- eta-AuSn4 in Ccce: HSE03 calculated band gap 0.00 eV
- rhombohedral Al2B3P4As in R3m, under biaxial strain of -2% in the (0001) plane: hybrid DFT (HSE06) calculated smallest direct gap 2.337 eV